DFT results

crystal	symmetry	method	result
TiRhCu₂O₆	P1̄	DFT (r2SCAN)	density 5.96 g/cm3; E_hull (compound itself excluded from the hull) 75 meV per atom; E_coh 5.01 eV atom⁻¹; density of states at the Fermi energy 0.18 per eV per atom
RuO₃	Pnma	r²SCAN+rVV10	density 5.72 g/cm3; E_coh 4.62 eV atom⁻¹; density of states at the Fermi energy 0.365 per eV per atom
Li₅N	C2/m	DFT (r2SCAN)	density 0.94 g/cm3; E_hull (compound itself excluded from the hull) 11 meV per atom; E_coh 2.40 eV atom⁻¹; density of states at the Fermi energy 0.16 per eV per atom
MnNb2O3	P4/mmm	SCAN	density 6.76 g/cm3; density of states at the Fermi energy 0.19 per eV per atom
Mn7C	I4/mmm	DFT (r2SCAN)	density 6.25 g/cm3; E_hull (compound itself excluded from the hull) 58 meV per atom; E_coh 3.77 eV atom⁻¹; density of states at the Fermi energy 0.45 per eV per atom
NiBTe₃	I4/mmm	r²SCAN+rVV10	density 6.25 g/cm3; E_hull (compound itself excluded from the hull) 364 meV per atom; E_coh 3.53 eV atom⁻¹; density of states at the Fermi energy 0.58 per eV per atom
In₃HgLiSb₄	P4̄3m	r²SCAN+rVV10	density 6.10 g/cm3; E_hull (compound itself excluded from the hull) 31 meV per atom; E_coh 2.59 eV atom⁻¹; density of states at the Fermi energy 0.00 per eV per atom
SnMgSb₂	Pna2₁	r²SCAN+rVV10	density 4.67 g/cm3; E_hull (compound itself excluded from the hull) 29 meV per atom; E_coh 2.88 eV atom⁻¹
SnSc₂Se₅	P6̄m2	r²SCAN+rVV10	density 4.97 g/cm3; E_hull (compound itself excluded from the hull) 157 meV per atom; E_coh 4.42 eV atom⁻¹
GeV₂O₇	Cmmm	r²SCAN+rVV10	density 4.38 g/cm3; E_hull (compound itself excluded from the hull) 240 meV per atom; E_coh 5.47 eV atom⁻¹
Zr₂SiN₄	Pmma	DFT (r2SCAN)	density 5.33 g/cm3; E_coh 6.58 eV atom⁻¹; density of states at the Fermi energy 0.097 per eV per atom
TiVN2	Fd-3m	DFT (r2SCAN)	density 5.66 g/cm3; E_coh 6.35 eV atom⁻¹; density of states at the Fermi energy 0.274 per eV per atom
BaTaO3	Pm-3m	DFT (PBEsol)	density 9.02 g/cm3; E_hull (compound itself excluded from the hull) 0 meV per atom; density of states at the Fermi energy 0.23 per eV per atom
WPtSe₄	C2/m	r²SCAN+rVV10	density 9.02 g/cm3; E_hull (compound itself excluded from the hull) 75 meV per atom; E_coh 4.67 eV atom⁻¹; density of states at the Fermi energy 0.25 per eV per atom
Mn₃BN	Cmcm	DFT (r2SCAN)	density 6.43 g/cm3; E_hull (compound itself excluded from the hull) 157 meV per atom; E_coh 4.53 eV atom⁻¹; density of states at the Fermi energy 0.44 per eV per atom
SiAs₂S₅	R3̄m	r²SCAN+rVV10	density 3.59 g/cm3; E_hull (compound itself excluded from the hull) 151 meV per atom; E_coh 3.53 eV atom⁻¹; density of states at the Fermi energy 0.08 per eV per atom